DFT results

PBEsol run on gallium nitride in P63mc, no. 186, wurtzite structure, under a constant hydrostatic pressure of 4 GPa, in tension along [2-1-10], other stresses relaxed, stress and strain counted from the hydrostatic state finished: true stress σ at a tensile strain of 15% = 31.5 GPa, true stress σ at a tensile strain of 17.5% = 34.2 GPa, true stress σ at a tensile strain of 20% = 36.0 GPa, true stress σ at a tensile strain of 22.5% = 36.6 GPa, true stress σ at a tensile strain of 23.8% = 36.6 GPa, true stress σ at a tensile strain of 24.4% = 36.2 GPa
RPBE run on ruthenium aluminide in Pm-3m, no. 221, in tension along [211], other stresses relaxed (remark: past the first instability in r2SCAN) finished: true stress σ at a tensile strain of 15% = 22.3 GPa, true stress σ at a tensile strain of 17.5% = 22.9 GPa, true stress σ at a tensile strain of 20% = 23.0 GPa, true stress σ at a tensile strain of 22.5% = 22.8 GPa, true stress σ at a tensile strain of 25% = 22.6 GPa, true stress σ at a tensile strain of 27.5% = 21.3 GPa